DFT results

AlCl3(ads) → AlCl2(ads) + Cl(ads) on Al-terminated Al3Ta(110) was studied in RPBE//rev-vdW-DF2, where its E_a from the adsorbed reactant equals 0.44 eV and its E_TS relative to the gas-phase reactant equals -1.01 eV.

Within RPBE//rev-vdW-DF2, the reaction SiHOC(CH3)(CHC(CH3)(O))* → SiOC(CH3)(CHC(CH3)(O))* + H* on Ni(111) is found to have an E_a from the adsorbed reactant of 0.44 eV.

the reaction Ir(MeCp)(chd)* → Ir(cyclo[C(CH2)CHCHCHCH])(chd)* + H* on Ir(111) precovered with 5.6 NH per nm² (1.61 nm² cell, chd: 1,3-cyclohexadiene) was studied in RPBE//rev-vdW-DF2 (remark: the layer has a lower arrangement that the search missed; the barrier may be too high, as the path starts above the reactants' lowest state; the search may have missed a lower arrangement of the layer; the reactant is unbound in this method, so this means little), where its E_a from the adsorbed reactant equals 1.35 eV.

Within rev-vdW-DF2, CH3C(CH3)N* dissociation to CH3C(CH2)N* + H* at the (321) surface of molybdenum (remark: this method missed its lab check) is found to have an E_a from the adsorbed reactant of 0.14 eV.